MgYIr4 (space group F-43m) was studied in r²SCAN, where its volume per atom equals 17.1 Å³ per atom. cubic spinel In5AgS8 (space group F-43m) was studied in DFT-LDA, where its volume per atom equals 22.1 Å³ per atom.